Computed values

Calculations on a 2D sheet of WReSeS3 (+2% uniaxial strain along the shortest lattice vector, other dimensions fixed) with r2SCAN (remark: doubtful) yield an E_vac − EF of 4.1 eV.

Calculations on Nb6FeRu in Pm-3 with r2SCAN yield a Poisson's ratio from the Hill-averaged bulk and shear moduli of 0.342, a polycrystalline longitudinal sound velocity of 5.908 km/s, a transverse acoustic velocity vT in polycrystalline form of 2.894 km/s and an elastic Debye temperature θD of 379.8 K.

Calculations on PbBiSe2F in P4/nmm with PBEsol yield a cell volume per atom of 24 Å3/atom.

Calculations on ScMn2 in Fd-3m with PBEsol yield a formation energy of -0.2 eV atom⁻¹.

With M06, we obtain for ordered Ga0.2Al0.8P0.4Sb0.5As0.1 in C2 (+2% (001) biaxial strain, out-of-plane dimension fixed) a theoretical bandgap energy of 1.8 eV.

With PBEsol, we obtain for La2Ir4GaSi3 in P-4m2 (remark: without LO-TO splitting) a highest optical phonon frequency at Γ of 430 cm-1.

Calculations on HfNb3In2 in P1 (under biaxial strain of -3% in the (001) plane) with r2SCAN yield a longest Hf–neighbour distance in the first coordination sphere of 3.631 Å and an out-of-plane strain ε⊥ for the (001) orientation of 2.752 %.

With MACE-MPA-0 (machine-learned potential), we obtain for Hg2ZnSeTe2 in P3m1 (at 4 GPa) a cell volume per atom of 30 Å3/atom.

With HSE06, we obtain for VNi2Zn3 in P4/mmm (remark: doubtful: it includes the strain energy of another functional's geometry) a formation energy of -0.1 eV atom⁻¹.

With PBEsol, we obtain for In2GaP2As in Immm (at 20 GPa) a reflectance R at λ = 589 nm of 50.45 %, an optical constant n at 589 nm of 5.029, an optical constant n at 193 nm of 1.178 and a 193 nm extinction coefficient of 2.570.

Calculations on ZrSnSi2O8 in I-4 (+1.5% biaxial strain in the (001) plane) with r2SCAN yield a median energy of optical excitations of 10.03 eV, an E_strained − E_unstrained of 6.078 meV per atom and an average in-plane stress (tensile positive) of 6.802 GPa.

With HSE03, we obtain for YScSe in P4/nmm a N(E) within ~0.2 eV of EF of 0.585 states/eV per atom.